Within DFT-r2SCAN, UNi2As2 [P4/nmm] is found to have a mean atomic volume of 16.2 Å^3/atom.
Within r2SCAN+rVV10, AlPSe4 [I222] is found to have a mean Bader basin volume V_Bader of Al of 6.2 Å³, a mean Bader basin volume V_Bader of P of 14.8 Å³ and a mean Bader basin volume V_Bader of Se of 36.6 Å³.
Within DFT-r2SCAN, Pd4Ag3Al [No. 139] is found to have a (ρλ)_max (worst transport axis) of 16.4 ×10⁻¹⁶ Ω m².
RhSbS [No. 198] was studied in DFT-r2SCAN, where its ΔE(VB1–VB2) equals 0.12 eV.
Rb6SrBr8 [No. 148] was studied in r2SCAN + spin-orbit coupling, where its spin splitting of the valence band equals 0.00 meV, its spin-splitting parameter α of the valence band equals 0.00 eV Å, its spin splitting ΔCB equals 0.00 meV and its conduction band spin splitting parameter αc equals 0.00 eV Å.
Within r2SCAN+rVV10 shifted to the HSE06 gap, C16H19NO2 [No. 4] is found to have a direct absorption edge (α = 1 μm⁻¹) of 4.96 eV, a theoretical absorption onset energy minus bandgap of 0.04 eV, a direct absorption edge (α = 10 μm⁻¹) of 5.86 eV, a coefficient of direct absorption for 589 nm light of 0.00 per μm and a limiting efficiency of a 0.5-micrometre-thick solar cell based on the direct absorption spectrum of 0.0 %.
TaOSe [No. 14] was studied in r2SCAN + spin-orbit coupling, where its spin splitting of the valence band equals 0.00 meV, its spin-splitting parameter α of the valence band equals 0.00 eV Å, its spin splitting ΔCB equals 0.00 meV and its conduction band spin splitting parameter αc equals 0.00 eV Å.
Within DFT-r2SCAN, YCuSnS3 [No. 40] is found to have a dE_g/dP of -12.2 meV/GPa, a theoretical change in band gap per unit volumetric strain of 0.53 eV, a theoretical aV (lowest direct gap) of -1.28 eV and a bulk modulus (K) of 43.3 GPa.
In the lab, Na4Al3Si3O12Cl (P-43n) shows a refractive index of 1.483 (sodalite, at 589 nm). Na4Al3Si3O12Cl [No. 218] was studied in r2SCAN shifted to the HSE06 gap, where its long-wavelength limit of the optical refractive index n∞ equals 1.48, its high-frequency dielectric constant equals 2.18, its index of refraction at 589 nm equals 1.49, its Vd equals 68, its direct absorption edge (α = 1 μm⁻¹) equals 7.01 eV and its theoretical absorption onset energy minus bandgap equals 0.50 eV.
Rh2IrO6 [No. 136] was studied in DFT-r2SCAN, where its (ρλ)_max (worst transport axis) equals 34.9 ×10⁻¹⁶ Ω m² and its transport spin polarization equals 23 %.
DyRu3B2 [No. 191] was studied in DFT-r2SCAN, where its Dy 5d contribution to N(EF) in states per eV per Dy atom equals 0.15, its Ru 4d contribution to N(EF) in states per eV per Ru atom equals 1.01 and its B 2p contribution to N(EF) in states per eV per B atom equals 0.13.
Within r2SCAN+rVV10, KLiThS3 [Cmcm] is found to have a bulk modulus of 34 GPa.